rev-vdW-DF2 predicts that TiSiTe (space group P4/nmm, #129) has a volume of 19.8 Å³ per atom. r2SCAN predicts that VNiSn (space group P63/mmc, #194) has a largest atomic moment of 2.10 μB, a magnetisation of 0.00 T, a size of the spin polarisation at Fermi level of 0.0 % and a lead of parallel spins over the best other order of -124 meV per magnetic atom. HSE06 predicts that ZnCrO4 (space group Cmcm, #63) has a calculated band gap of 3.38 eV. r2SCAN+rVV10 gives CsMgSb (space group P-6m2, #187) a volume of 40.3 Å³ per atom. HSE06 predicts that ThOBr2 (space group P21/m, #11) has a calculated band gap of 5.11 eV. PBEsol predicts that Y4IrI5 (space group C2/m, #12) has a volume of 32.8 Å³ per atom. r2SCAN predicts that TiAl3 (space group I4/mmm, #139) has a volume of 15.6 Å³ per atom. derived from perturbation theory for the dielectric response (r2SCAN) predicts that MoO3-II (space group P21/m, #11) has a largest principal refractive index of 2.41 and a largest principal Born charge of Mo of 7.64 e. r2SCAN with independent particles and HSE06's gap, at long wavelengths gives HgAsO3 (space group P-31m, #162) a long-wave birefringence by independent particles of 0.254 and a long-wave refractive index by independent particles of 2.01. r2SCAN gives LaW2O6 (space group P4/mmm, #123) a largest atomic moment of 0.29 μB, a magnetisation of 0.00 T, a size of the spin polarisation at Fermi level of 0.0 % and a lead of parallel spins over the best other order of -27 meV per magnetic atom. r2SCAN gives LaThB4C4 (space group P4/m, #83) a density of 6.76 g/cm³, an energy above competing phases of 11 meV/atom, a cohesive energy of 7.00 eV/atom and a states at Fermi level of 0.25 per eV per atom. In experiments on CaTiO3 (Pnma), the electronic permittivity is 6 (from n squared). HSE06 predicts that orthorhombic CaTiO3 has an electronic permittivity of 5.00, a lowest optical vibration at Γ of -61 cm⁻¹ and a highest vibration at Γ, with the longitudinal shift of 834 cm⁻¹. PBE gives PdAuAl4 (space group P4/mmm) a density of 6.30 g/cm³, an energy above competing phases of 10 meV/atom, a cohesive energy of 3.95 eV/atom and a states at Fermi level of 0.37 per eV per atom. rev-vdW-DF2 gives HgO2 (space group C2/m, #12) a magnetic moment of 0.00 μB per atom. r2SCAN+rVV10 gives SnSeS (space group P-3m1, #164) (temperature: 300) a lattice thermal conductivity in r2SCAN with dispersion forces at 300 K in the best direction of 11.5 W/(m K), a mean lattice thermal conductivity with one isotope of each element at 300 K by the Boltzmann equation in r2SCAN of 8.10 W/(m K), a share of the heat-carrying phonons' scattering that is by four-phonon collisions at 300 K by the Boltzmann equation in r2SCAN of 4 % and a free path beyond which half of the heat is carried at 300 K by the Boltzmann equation in r2SCAN of 43.2 nm. the learned potential PET-MAD, at its own relaxed structure and not DFT's predicts that Zr2Te3 (space group P3m1, #156) has a volume in a learned potential, at its own relaxed structure of 28.87 Å³ per atom, a formation energy in a learned potential, at its own relaxed structures of -1.025 eV per atom and an energy above rivals in a learned potential, at its own relaxed structures of 75 meV per atom.